Simulation summary

LAK gives monoclinic N2Ra (#15) an electronic density of states near the Fermi level (within about 0.4 eV) of 0.591 states/eV per atom.
hybrid DFT (HSE06) predicts that orthorhombic ordered AlSb0.5As0.5 (#65) (superlattice period 3 + 3) has a calculated bandgap energy of 1.5 eV.